Calculated properties

According to PBE0-D3(BJ)//ωB97X-D3(BJ), the gas-phase dissociative ionization e⁻ + Ru(CO)3(NCMe) → Ru(CO)3⁺ + MeCN + 2 e⁻ (NCMe: acetonitrile) (remark: not checked against measurements) has an Eth (thermochemical, 0 K) of 8.94 eV. According to B2GP-PLYP-D3(BJ)//ωB97X-D3(BJ), the gas-phase dissociative electron attachment e⁻ + Hf(NH2)2(NMe2)2 → Hf(NH2)2(NMe2)⁻ + NMe2 (remark: not checked against measurements) has an Eth (thermochemical, 0 K) of 3.84 eV. According to ωB97M-V//ωB97X-D3(BJ), the gas-phase dissociative electron attachment e⁻ + BCl2(OtBu) → BCl(OtBu) + Cl⁻ (remark: not checked against measurements) has an Eth (thermochemical, 0 K) of 1.57 eV. According to ωB97M-V//ωB97X-D3(BJ), the gas-phase ion-pair dissociation e⁻ + GeH₃(NH₂) → GeH₂(NH₂)⁺ + H⁻ + e⁻ (remark: not checked against measurements) has an Eth (thermochemical, 0 K) of 9.45 eV. According to ωB97M-V//ωB97X-D3(BJ), dissociative electron ionisation of an isolated SnF₄(CO) molecule into SnF₃(CO)⁺, atomic fluorine and 2 outgoing electrons (remark: not checked against measurements) has an Eth (thermochemical, 0 K) of 13.50 eV. According to ωB97M-V//ωB97X-D3(BJ), the gas-phase dissociative ionization e⁻ + isoprene → CH3C(CH2)CHCH + H⁺ + 2 e⁻ (parent molecule: 2-methyl-1,3-butadiene) has an Eth (thermochemical, 0 K) of 18.17 eV. According to r²SCAN-D4//ωB97X-D3(BJ), the gas-phase dissociative ionization e⁻ + Co(SiH3) → Co⁺ + SiH3 + 2 e⁻ (remark: not checked against measurements) has an Eth (thermochemical, 0 K) of 10.38 eV. According to B2GP-PLYP-D3(BJ)//ωB97X-D3(BJ), the gas-phase dissociative electron attachment e⁻ + CuCp(SMe2) → CuCp⁻ + Me2S (remark: not checked against measurements; a structure keeps a stray imaginary mode) has an Eth (thermochemical, 0 K) of 0.95 eV. According to B2GP-PLYP-D3(BJ)//ωB97X-D3(BJ), the gas-phase ion-pair dissociation e⁻ + ZrI₂ → ZrI⁺ + I⁻ + e⁻ (remark: not checked against measurements) has an Eth (thermochemical, 0 K) of 7.48 eV. According to ωB97M-V//ωB97X-D3(BJ), the gas-phase dissociative ionization e⁻ + Zr(MeCp)2(OMe) → Zr(MeCp)2⁺ + OCH3 + 2 e⁻ (remark: not checked against measurements) has an Eth (thermochemical, 0 K) of 9.81 eV. At the ωB97M-V//ωB97X-D3(BJ) level, the gas-phase dissociative electron attachment e⁻ + WF5(OEt) → WF4(OEt)⁻ + F (remark: not checked against measurements) shows an Eth (thermochemical, 0 K) of 3.08 eV. At the r²SCAN-D4//ωB97X-D3(BJ) level, the gas-phase dissociative ionization e⁻ + BMe3(NH3) → BMe2(NH3)⁺ + CH3 + 2 e⁻ (remark: not checked against measurements) shows an Eth (thermochemical, 0 K) of 8.45 eV.